First-principles data

r2SCAN gives a dilute Se solute in TaV2C in Cmcm an E<sub>sol</sub>(Se_C) of -0.14 eV, a heat of solution of selenium on the carbon sublattice at the solubility limit of 1.91 eV and a volume change per Se atom substituting for C of 12.1 Å^3. r2SCAN gives a dilute Se impurity in Ti<sub>2</sub>SiC MAX phase an E<sub>sol</sub>(Se_C) of 1.35 eV, a heat of solution of selenium on the carbon sublattice at the solubility limit of 3.17 eV and a volume change per Se atom substituting for C of 14.2 Å^3.